[rev-vdW-DF2] the transition state for diffusion of C into the Rh(100) surface, 1.7 C atoms/nm², between its most stable site on the surface and that up to 2.15 Å deep: vibrational wavenumber of C in the frozen host (lower of two modes normal to the path) = 448 cm^-1, higher frequency of the two C modes orthogonal to the reaction coordinate in a rigid host = 826 cm^-1